The reaction OH* + AcOH → OAc* + H2O (AcOH = acetic acid) on methyl-functionalized amorphous SiO$_{2}$ (model of SiOCH) with 2.8 Si-CH$_{3}$/nm² and 1.4 OH/nm² (slab cell with a surface area of 1.45 nm²) was studied in rev-vdW-DF2//r2SCAN+rVV10 (remark: r2SCAN+rVV10 missed its lab check on barriers; one patch of a glass that a learned potential made; the slab may have a lower form), where its apparent barrier (transition state vs. separated reactants) equals 0.05 eV.